Calculated properties

Q: What does RPBE//r²SCAN+rVV10 give for the reaction SnI3* + F* + SiI4(g) → SnI4* + SiFI3(g) at a top Sn atom (originally bonded to 6 F) on SnF4(001) (1.65 nm² cell) (remark: not checked against measurements; a state may be metastable)?
A: The reaction energy of the ligand uptake step is -0.65 eV.

Q: What does ωB97X-D3(BJ) give for the reactant complex of the gas-phase abstraction Pt(acac)2 + Cl → Pt(CH3C(O)CHC(CH2)O)(acac) + HCl (doublet; acac: acetylacetonate)?
A: The ΔS(298 K, 1 bar) relative to separated reactants is -118.5 J/(mol K), the Pt–Cl distance for the extra bond between the two reactants is 2.46 angstrom, the Mayer bond order for the additional inter-reactant Pt-Cl bond is 0.72, the q_Hirshfeld (first reactant fragment) is 0.37 e and the net spin population (α − β) on the first reactant moiety is 0.62.

Q: What does harmonic transition-state theory on optB88-vdW//rev-vdW-DF2 give for the reaction AlH(iPr-amd)* → AlH* + iPr-amd* on Co(0001) (iPr-amd: N,N'-diisopropylacetamidinate) (remark: the same calculation in rev-vdW-DF2 missed its lab check on barriers)?
A: The log₁₀ of the forward rate constant k_f (s⁻¹) at 200 °C is 6.9, the log₁₀ of the forward rate constant k_f (s⁻¹) at 300 °C is 8.0 and the log₁₀ of the forward rate constant k_f (s⁻¹) at 400 °C is 8.7.

Q: What does ωB97X-D3(BJ) give for the reactant complex of the gas-phase ligand exchange Ru(dmpd)2 + AlCl3 → Ru(dmpd)Cl + Al(dmpd)Cl2 (singlet; dmpd: 2,4-dimethylpentadienyl)?
A: The Ru–C distance (bond broken in the reaction) is 2.20 angstrom, the Mayer bond order of the reaction's scissile Ru–C bond is 2.69, the Al–Cl distance (bond broken in the reaction) is 2.15 angstrom, the Mayer bond order of the reaction's scissile Al–Cl bond is 1.04, the distance between the Ru and Cl atoms that become bonded in the reaction is 3.85 angstrom and the Ru–Cl Mayer BO (bond made in the reaction) is 0.03.